Task: estimate the DFT (PBEsol) result for SnTeO$_4$ (Cmmm, #65).
Answer: conduction-band effective mass 0.44 m₀

Q: What does DFT (PBE) give for SnGeSiN$_4$ (Pm, #6) (+3.6% [010]/[001] shear strain)?
A: The conduction-band effective mass is 0.26 m₀.

Task: estimate the r2SCAN meta-GGA result for berlinite (aluminium orthophosphate) (P3$_1$21, #152) (at 5 GPa).
Answer: conduction-band effective mass 0.47 m₀

Task: estimate the DFT (PBEsol) result for LaN$_3$O$_9$ (C222$_1$, #20) (remark: doubtful).
Answer: conduction-band effective mass 5.17 m₀

Q: What does GLLB-SC give for ZnCd$_2$WN$_4$ (Pc, #7) (+1.5% (001) biaxial strain, out-of-plane dimension fixed)?
A: The conduction-band effective mass is 0.69 m₀.

Task: estimate the r2SCAN meta-GGA result for ZrSn$_2$SiO$_8$ (P3m1, #156) (same cell size and shape as TiSn$_2$SiO$_8$).
Answer: conduction-band effective mass 0.74 m₀

Task: estimate the r2SCAN meta-GGA result for a sheet of Al5InTe3Se3 (+2% biaxial strain in its plane).
Answer: conduction-band effective mass 0.28 m₀

Q: What does DFT (PBE) give for beta-tridymite silicon(IV) oxide (+1.6% (10-10) biaxial strain, out-of-plane dimension fixed)?
A: The conduction-band effective mass is 0.55 m₀.
Experimentally, SiO2 (amorphous) has an electron mass of 0.5 m_e (film, tunnelling effective mass, thermally grown thin oxide, Fowler-Nordheim tunnelling).

Task: estimate the WC result for half-Heusler ZrCoBi.
Answer: conduction-band effective mass 1.70 m₀

Task: estimate the DFT (PBEsol) result for Sc3InN4 (R-3m).
Answer: conduction-band effective mass 0.42 m₀

Q: What does DFT (PBEsol) give for a 2D slab of gallium monosulfide (ε$_{biax}$ = +4.5% in plane)?
A: The conduction-band effective mass is 0.19 m₀.

Task: estimate the WC result for ordered Zn$_{0.5}$Cd$_{0.5}$Ga$_2$O$_4$ (F-43m, #216).
Answer: conduction-band effective mass 0.21 m₀

Q: What does rVV10 give for PbSnBr$_4$ (P4/nmm, #129)?
A: The conduction-band effective mass is 0.31 m₀.

Q: What does SCAN give for InScN2 (P3m1)?
A: The conduction-band effective mass is 0.21 m₀.

Task: estimate the r2SCAN meta-GGA result for Sr$_3$NCl$_3$ (Pm-3m, #221).
Answer: conduction-band effective mass 0.45 m₀

Q: What does optB88-vdW give for CaHfTa2O8 (P2) (-2.4% uniaxial strain along [001])?
A: The conduction-band effective mass is 1.44 m₀.

Q: What does DFT-LDA give for Ba3W2O9 (R-3c) (+0.75% shear strain between [1-100] and [0001]) (remark: doubtful)?
A: The conduction-band effective mass is 2.52 m₀.

Task: estimate the AM05 result for Na$_3$VAs$_2$Cl$_2$ (Fmm2, #42) (at 1 GPa) (remark: doubtful).
Answer: conduction-band effective mass 2.44 m₀

Task: estimate the r2SCAN meta-GGA result for BaHfSn$_2$O$_7$ (Imma, #74).
Answer: conduction-band effective mass 0.34 m₀

Q: What does DFT-LDA give for rutile germanium(IV) oxide (uniaxial strain ε = +1% along [001])?
A: The conduction-band effective mass is 0.23 m₀.

Task: estimate the rSCAN result for Tl$_3$ClBr$_2$ (P-6m2, #187) (+1.2% (0001) biaxial strain).
Answer: conduction-band effective mass 0.30 m₀

Task: estimate the r2SCAN+rVV10 result for ceria (CeO2) (Fm-3m) (remark: doubtful).
Answer: conduction-band effective mass 3.18 m₀

Q: What does PW91 give for ordered ScIn$_{0.5}$Ga$_{0.5}$O$_3$ (P-3m1, #164) (-0.8% (0001) biaxial strain)?
A: The conduction-band effective mass is 0.30 m₀.

Task: estimate the DFT-LDA result for magnesium silicon arsenide (Pna2$_1$, #33).
Answer: conduction-band effective mass 0.37 m₀